First-principles data

Crystal & Symmetry & Case & Theory & Result \\
\hline
CaY4ON4 & No. 87 & - & r²SCAN & energy of formation -2.17 eV/atom \\
Y7B3 & No. 11 & - & r²SCAN & volume 24.5 Å³/atom \\
YCrNbO6 & No. 13 & - & r²SCAN+U & energy of formation -3.02 eV/atom \\
BaZrSnO5 & No. 119 & - & r²SCAN & net moment 0.00 μB/atom \\
MnAlSi2 & No. 14 & - & r²SCAN & volume 13.6 Å³/atom \\
Ti4Cu8Al3Sn & No. 221 & - & r²SCAN & energy of formation -0.28 eV/atom \\
TlInO4H2 & No. 166 & (10-14) face & r²SCAN+rVV10 & surface energy 0.74 J/m2 \\
PtInSi2 & No. 2 & - & r²SCAN & volume 18.9 Å³/atom \\
V4CuGa3 & No. 115 & - & r²SCAN & net moment 0.00 μB/atom \\
LiBa6Ru2Nb8O30 & No. 38 & - & r²SCAN & largest atomic moment 0.53 μB; magnetisation 0.00 T; size of the spin polarisation at Fermi level 0.00 %; lead of parallel spins over the best other order -32 meV per magnetic atom \\
FeZrF7 & P21 & - & r²SCAN+U+rVV10 & volume 12.7 Å³/atom \\
PtTiSF6 & No. 5 & - & r²SCAN+U+rVV10 & density 5.16 g/cm³; energy above competing phases 50 meV/atom \\
Ni3Mn9O16 & P1 & - & r²SCAN+U & volume 10.8 Å³/atom \\
Y2Mg4C3Se & No. 11 & - & r²SCAN & volume 19.1 Å³/atom \\
TeO3 & R-3c & (02-21) surface & r²SCAN & surface energy 1.45 J/m2 \\
Ti2SiO6 & P42/mcm & - & r²SCAN & energy of formation -3.04 eV/atom \\